Computed values

a free-standing (011) film of 6 cation layers cut from polar orthorhombic (Pca21) ZrO2, polar axis c, 1×2 cell, with 1 × (O²⁻ added on the positive face and O²⁻ taken off on the negative face) per 76 Å² cell
functional: PBEsol on r2SCAN+rVV10 geometries
remark: not checked against measurements; the bare film is only metastable
surface charge-pair formation energy E_f with respect to the clean film (per pair, negative when favoured): -2.050 eV

free-standing HfO2 slab (parent phase: polar orthorhombic Pca21, orientation: (011), cation layers: 8), P along [001], double-sided H2O adsorption (4 per face) with 1 H⁺ removed at P+ and re-adsorbed at P−, all per 37 Å² cell
functional: one-shot HSE06 on r2SCAN+rVV10 orbitals and geometries
remark: not checked against measurements; the bare film is only metastable
reaction energy ΔE_rxn for H2O uptake (per cell, bare-film reference, negative if downhill): -9.529 eV